With r2SCAN+U, we obtain for Al19CrO30 [P1] an effective density of valence states at 300 K of 3.5e+20 per cm³, a distance to the next valence band of its spin of 0.06 eV and a distance to the valence top of the other spin of 1.05 eV.